DFT results

## additional Ar atom in a-Ta$_{36}$Si$_{14}$N$_{50}$, in one cell, at the most stable site, with nearby atoms N 2.69, Ta 2.72, Ta 2.75, N 2.78, N 2.88, N 2.88, Ta 3.11, Ta 3.38 Å away, without zero-point energy
RPBE on rescaled r2SCAN geometries results
remark: not checked against measurements; a most stable site has a host atom moved to another place, and a lower one may have been missed; a learned potential made the glass
minimum solution energy per Ar atom, referenced to gaseous Ar: 2.42 eV

## the aqueous cleavage of the Ti-N bond of Ti(OH)3-NHTi(OH)3 (a cluster model of the oxidised surface of a nitride of Ti) by oxalic acid, 3 further explicit waters, etchant at 1 mol/L, a path on which the metal first binds the new group
ωB97M-V/SMD//B3LYP-D4 results
remark: this method missed its lab check; the metal has fewer neighbors than in many solids, so may react far more easily than its film; the metal may hold too few waters; ωB97M-V's barriers on metals are below measured ones; forms with a further bridge, which can be much lower, were left out
contribution of the gas-phase electronic energy to Δ‡G at T = 25 °C: 48.4 kJ mol⁻¹
implicit solvation contribution to the free energy barrier at 25 °C: -13.7 kJ mol⁻¹
ZPE part of the Gibbs barrier (25 °C): -0.8 kJ mol⁻¹
thermal correction to ΔH‡ at 25 °C (ZPE not included): 0.0 kJ mol⁻¹
entropy correction (-TΔS) to the Gibbs activation energy at 25 °C: -0.2 kJ mol⁻¹

## N vacancy close to the GaN(1$\bar{1}$00)/Si$_3$N$_4$ interface, at a depth of 3.5 Å in amorphous Si$_3$N$_4$ from interface 2, 3-fold coordinated by Si
HISS results
remark: one site in one model; the defect moves or rebonds away from this site; the same calculation in HSE06 missed its lab check
Hubbard U of the defect level, U_eff, with q = 0 as the middle charge state: -0.83 eV

## reaction HfCp2Cl2* + SiH3* → HfCp2Cl* + SiH3Cl* on Si-terminated HfSi(210) (axes b < c < a)
optB88-vdW//rev-vdW-DF2 results
remark: this method puts whole depositions too far uphill
energy of reaction with all species adsorbed separately: 0.61 eV

## In-Zn-O in the amorphous phase (In:Zn at. ratio 1:5), O atom (bonded to 2 In and 2 Zn; 3.93 Å from the defect) at an O vacancy with one H 2.7 Å away (charge -1; as H on metal; the missing O was bonded to 4 Zn; the metals nearest to the vacant site are Zn at 1.6 Å, Zn at 1.7 Å, Zn at 1.7 Å, Zn at 2.8 Å and Zn at 3.1 Å)
DFT (r2SCAN) results
remark: such values missed their lab check; a learned potential made the glass; metals trap two of the electrons, and in HSE06 such forms are almost never as stable as charge +1
¹⁷O QCC (C_Q): 1.38 MHz
η (EFG): 0.86

## amorphous In-Ga oxide (In:Ga = 1:2), In atom (with a share of the trapped electrons; neighbours O at 2.06, 2.13, 2.15 and 2.45 Å; nearest metal Ga at 2.82 Å; 1.82 Å from the defect) at an O vacancy (charge 0; the missing O was bonded to 2 In and 2 Ga; nearest metals Ga at 1.5 Å, In at 1.8 Å, In at 2.2 Å, Ga at 2.5 Å and Ga at 3.7 Å)
HSE06 ΔSCF on r2SCAN geometries results
remark: not checked against measurements; a learned potential made the glass
In 3d core-level shift (CLS) from the mean In binding energy in the pristine film: -0.05 eV

## reaction Al(hfac)(CH3)* → Al(hfac)* + CH3* on Al/Cu-terminated η2-CuAl(001) (axes b < c < a), hfac: hexafluoroacetylacetonate
RPBE//rev-vdW-DF2 results
transition-state energy relative to the adsorbed reactant: 1.10 eV

## gallium monophosphide (GaP) [F$\bar{4}$3m], full screw dislocation, Burgers vector 1/2⟨110⟩, line along ⟨110⟩, core structure: glide set, reconstructed with a double period, dipole array with cores 19 Å apart
DFT (r2SCAN) results
remark: this method missed its lab check; the lowest core is split in two, so its energy depends on the cell
core energy relative to the lowest-energy core structure in r2SCAN: 0.036 eV/Å